Fe2PtNi [I4/mmm], neutral Pt vacancy, 32-atom cell by r²SCAN (remark: doubtful) → net spin moment of the cell 56.62 μB
In7GaGeP7 [P1, No. 1], distant dopant pair by r²SCAN (remark: doubtful) → net spin moment of the cell 0.227 μB, largest spin moment on one atom 0.068 μB